With PBE, we obtain for ZrW3Si4 [Pmm2, orthorhombic] a formation enthalpy of -0.11 eV atom⁻¹. With PET-OMAD-S (machine-learned potential), we obtain for CsGeClI2 [Pmmm, orthorhombic] a formation enthalpy of -1.07 eV atom⁻¹. Calculations on Sc8YInN10 [P-1, triclinic] with PBEsol (remark: doubtful: it includes the strain energy of another functional's geometry) yield a formation enthalpy of -1.82 eV atom⁻¹. With revTPSS, we obtain for LuIn2Al [P4/mmm, tetragonal] (remark: doubtful: it includes the strain energy of another functional's geometry) a formation enthalpy of -0.37 eV atom⁻¹. With PBEsol, we obtain for TaHfC2 [P-3m1] a formation enthalpy of -0.45 eV atom⁻¹. Calculations on W4VN5 [I4/m, tetragonal] with LDA (remark: doubtful: it includes the strain energy of another functional's geometry) yield a formation enthalpy of -0.71 eV atom⁻¹. With PBE, we obtain for cubic BaTiO3 [Pm-3m, cubic] a formation enthalpy of -3.09 eV atom⁻¹. When BaTiO3 (P4mm) is measured, the formation enthalpy is -1647 kJ/mol (298 K). With PBEsol, we obtain for Hf3GeO8 [Cm, monoclinic] (remark: doubtful) a formation enthalpy of -3.13 eV atom⁻¹. With LDA, we obtain for WReS3Te [P3m1] (remark: doubtful: it includes the strain energy of another functional's geometry) a formation enthalpy of -0.47 eV atom⁻¹. Calculations on ordered In0.5Ga0.5P0.5As0.5 [I2_12_12_1, orthorhombic] with SevenNet-0 (machine-learned potential) yield a formation enthalpy of -0.29 eV atom⁻¹. With LDA, we obtain for Pd4Au3Ag2Sn3 [P-3m1, trigonal] (remark: doubtful: it includes the strain energy of another functional's geometry) a formation enthalpy of -0.27 eV atom⁻¹. Calculations on ordered In0.75Ga0.25AlO3 [R3, rhombohedral] with LDA (remark: doubtful: it includes the strain energy of another functional's geometry) yield a formation enthalpy of -2.79 eV atom⁻¹. Calculations on Sr2SnTiO6 [Fm-3m] with PBEsol yield a formation enthalpy of -2.80 eV atom⁻¹. With r2SCAN+rVV10, we obtain for PdWS2Se2 [P2/m] (remark: doubtful: it includes the strain energy of another functional's geometry) a formation enthalpy of -0.33 eV atom⁻¹. With LAK, we obtain for SnZn4S3Se2 [R3m, rhombohedral] (remark: doubtful: it includes the strain energy of another functional's geometry) a formation enthalpy of -0.81 eV atom⁻¹. Calculations on ordered W0.5Mo0.5Se1.75Te0.25 [Pm, monoclinic] with PET-OMAD-S (machine-learned potential) (remark: doubtful: it includes the strain energy of another functional's geometry) yield a formation enthalpy of -0.57 eV atom⁻¹. Calculations on RuCuAl [I4mm] with PBEsol yield a formation enthalpy of -0.16 eV atom⁻¹. With PBE, we obtain for MnFe6Pd [P4/mmm] a formation enthalpy of 0.07 eV atom⁻¹. Calculations on Rb2Hf2O5 [P4/mmm, tetragonal] with SevenNet-0 (machine-learned potential) yield a formation enthalpy of -2.80 eV atom⁻¹. With WC, we obtain for Cd4SnSe5 [I4/mmm, tetragonal] (remark: doubtful: it includes the strain energy of another functional's geometry) a formation enthalpy of -0.48 eV atom⁻¹. Calculations on rock-salt GaP [Fm-3m, cubic] with RPBE yield a formation enthalpy of 0.00 eV atom⁻¹. When GaP (cubic, F-43m) is measured, the formation enthalpy is -102 kJ/mol. Calculations on Pb3ZrTi2O9 [Pmm2, orthorhombic] with SCAN (remark: doubtful: it includes the strain energy of another functional's geometry) yield a formation enthalpy of -2.66 eV atom⁻¹. With PBE, we obtain for TmFe6Sb6 [Cmcm] a formation enthalpy of 0.00 eV atom⁻¹. With LDA, we obtain for GeSc2Te4 [I-4m2, tetragonal] (remark: doubtful: it includes the strain energy of another functional's geometry) a formation enthalpy of -0.85 eV atom⁻¹.